DFT results

formula	system	theory	remark	result
a-InGaZnO (In:Ga:Zn = 2:3:1)	O atom (bonded to 1 In, 1 Ga and 1 Zn; 3.05 Å from the defect) at an O vacancy holding one H (charge -1; as H on metal; the missing O was bonded to 1 In, 2 Ga and 1 Zn; nearest metals In at 1.6 Å, Ga at 2.0 Å, Ga at 2.1 Å, Zn at 2.7 Å and Ga at 3.5 Å)	r2SCAN	such values missed their lab check; a learned potential made the glass; it may ionize in a larger cell; metals trap two of the electrons, and in HSE06 such forms are almost never as stable as charge +1	quadrupole coupling C_Q of ¹⁷O 4.61 MHz; field-gradient asymmetry η 0.10
a-InGaZnO (In:Ga:Zn = 4:1:1)	O atom (bonded to 3 In and 1 Zn; 3.42 Å from the defect) at an O vacancy (charge 0; the missing O was bonded to 4 In; nearest metals In at 1.8 Å, In at 2.1 Å, In at 2.2 Å, In at 2.8 Å and In at 3.5 Å)	HSE06 on r2SCAN geometries	such values missed their lab check; a learned potential made the glass; includes a lasting rearrangement of the glass	quadrupole coupling C_Q of ¹⁷O 1.95 MHz
amorphous In-Ga-O with In:Ga = 1:1	O atom (neighbours In at 2.08 Å (which has 5 O), In at 2.10 Å (6 O), In at 2.13 Å (5 O); 2.38 Å from the defect) at an O vacancy (charge +2; the missing O was bonded to 3 In and 1 Ga; nearest metals In at 2.1 Å, Ga at 2.2 Å, In at 2.3 Å, In at 2.6 Å and Ga at 3.4 Å)	HSE06 on r2SCAN geometries	such values missed their lab check; a learned potential made the glass	quadrupole coupling C_Q of ¹⁷O 3.33 MHz; field-gradient asymmetry η 0.35
Ga2O3 in the amorphous phase	O atom (bonded to 3 Ga; 3.81 Å from the defect) at an O vacancy holding two H (charge +2; as one H on metal and a hydroxyl; the missing O was bonded to 3 Ga; nearest metals Ga at 1.9 Å, Ga at 2.3 Å, Ga at 2.5 Å, Ga at 2.7 Å and Ga at 2.9 Å)	LAK on r2SCAN geometries	such values missed their lab check; a learned potential made the glass	quadrupole coupling C_Q of ¹⁷O 4.65 MHz
a-InGaZnO (In:Ga:Zn = 10:1:1)	O atom (bonded to 4 In; 3.43 Å from the defect) at an O vacancy (charge +2; the missing O was bonded to 2 In and 1 Zn; nearest metals Zn at 1.9 Å, In at 2.2 Å, In at 2.3 Å, In at 3.2 Å and In at 3.5 Å)	r2SCAN	such values missed their lab check; a learned potential made the glass	quadrupole coupling C_Q of ¹⁷O 3.09 MHz; field-gradient asymmetry η 0.22
amorphous In-Ga oxide (In:Ga = 3:1)	O atom (bonded to 1 In and 2 Ga; 2.80 Å from the defect) at interstitial H (charge -1; as a hydroxyl; nearest metals Ga at 2.3 Å, Ga at 2.4 Å, In at 2.8 Å, In at 3.0 Å and In at 3.1 Å)	HSE06 on r2SCAN geometries	such values missed their lab check; a learned potential made the glass; it may ionize in a larger cell; metals trap two of the electrons, and in HSE06 such forms are almost never as stable as charge +1	quadrupole coupling C_Q of ¹⁷O -4.21 MHz
amorphous In-Zn oxide (In:Zn = 1:2)	O atom (bonded to 2 In and 2 Zn at 1.89 to 2.13 Å), defect-free, quenched sample 7	r2SCAN with semicore states	such values missed their lab check; a learned potential made the glass	quadrupole coupling C_Q of ¹⁷O 2.37 MHz
a-InGaZnO (In:Ga:Zn = 4:2:3)	O atom (bonded to 2 In and 1 Zn; 3.43 Å from the defect) at an O vacancy holding two H (charge 0; as two H on metals; the missing O was bonded to 1 In, 1 Ga and 2 Zn; nearest metals Ga at 1.6 Å, Zn at 1.9 Å, In at 2.5 Å, Zn at 2.7 Å and Zn at 3.4 Å)	r2SCAN	such values missed their lab check; a learned potential made the glass	quadrupole coupling C_Q of ¹⁷O 5.36 MHz; field-gradient asymmetry η 0.76
amorphous In-Zn-O with In:Zn = 5:1	O atom (bonded to 4 In at 2.10 to 2.39 Å), defect-free, melt-quenched sample 3	r2SCAN with semicore states	such values missed their lab check; a learned potential made the glass; the sign means little, as η is near 1	quadrupole coupling C_Q of ¹⁷O -1.40 MHz
amorphous In-Ga-O with In:Ga = 2:1	O atom (bonded to 2 In and 1 Ga; 3.40 Å from the defect) at interstitial H (charge -1; as H on metal; nearest metals In at 1.7 Å, Ga at 2.6 Å, In at 2.8 Å, In at 3.0 Å and In at 3.4 Å)	r2SCAN	such values missed their lab check; a learned potential made the glass; usually not the lowest form at this charge; includes a lasting rearrangement of the glass	quadrupole coupling C_Q of ¹⁷O 5.14 MHz; field-gradient asymmetry η 0.59
amorphous In-Ga oxide (In:Ga = 1:2)	O atom (bonded to 1 In and 2 Ga at 1.84 to 2.14 Å), defect-free, quenched sample 3	LAK on r2SCAN geometries	such values missed their lab check; a learned potential made the glass	quadrupole coupling C_Q of ¹⁷O 5.35 MHz
amorphous Ga-Zn-O with Ga:Zn = 1:1	O atom (bonded to 2 Ga and 1 Zn; 3.84 Å from the defect) at an O vacancy with one H 3.9 Å away (charge -1; as H on metal; the missing O was bonded to 3 Ga; the metals nearest to the vacant site are Ga at 1.3 Å, Ga at 1.5 Å, Zn at 1.8 Å, Zn at 3.2 Å and Zn at 3.3 Å)	LAK on r2SCAN geometries	such values missed their lab check; a learned potential made the glass; metals trap two of the electrons	quadrupole coupling C_Q of ¹⁷O 4.57 MHz
amorphous Ga-Zn-O with Ga:Zn = 5:1	O atom (bonded to 3 Ga; 3.53 Å from the defect) at interstitial H (charge +1; as a hydroxyl; nearest metals Ga at 2.3 Å, Ga at 2.4 Å, Ga at 2.7 Å, Ga at 2.9 Å and Ga at 3.1 Å)	LAK on r2SCAN geometries	such values missed their lab check; a learned potential made the glass	quadrupole coupling C_Q of ¹⁷O 4.92 MHz
amorphous Ga-Zn-O with Ga:Zn = 1:5	O atom (bonded to 4 Zn; 3.58 Å from the defect) at interstitial H (charge -1; as a hydroxyl; nearest metals Zn at 2.4 Å, Zn at 2.5 Å, Zn at 2.5 Å, Zn at 2.6 Å and Ga at 2.8 Å)	r2SCAN	such values missed their lab check; a learned potential made the glass; metals trap two of the electrons, and in HSE06 such forms are almost never as stable as charge +1; includes a lasting rearrangement of the glass	quadrupole coupling C_Q of ¹⁷O -2.29 MHz; field-gradient asymmetry η 0.41
amorphous In-Ga-Zn oxide (In:Ga:Zn = 2:1:3)	O atom (bonded to 2 In, 1 Ga and 1 Zn; 3.54 Å from the defect) at interstitial H (charge -1; as a hydroxyl; nearest metals Zn at 2.5 Å, Zn at 2.6 Å, In at 2.8 Å, Ga at 3.0 Å and In at 3.2 Å)	HSE06 on r2SCAN geometries	such values missed their lab check; a learned potential made the glass; it may ionize in a larger cell; metals trap two of the electrons, and in HSE06 such forms are almost never as stable as charge +1; includes a lasting rearrangement of the glass	quadrupole coupling C_Q of ¹⁷O 2.43 MHz
amorphous In-Zn-O with In:Zn = 2:1	O atom (bonded to 4 In; 3.28 Å from the defect) at an O vacancy (charge +2; the missing O was bonded to 2 In and 1 Zn; nearest metals Zn at 1.5 Å, In at 2.1 Å, Zn at 2.7 Å, In at 2.9 Å and Zn at 3.1 Å)	HSE06 on r2SCAN geometries	such values missed their lab check; a learned potential made the glass	quadrupole coupling C_Q of ¹⁷O -2.02 MHz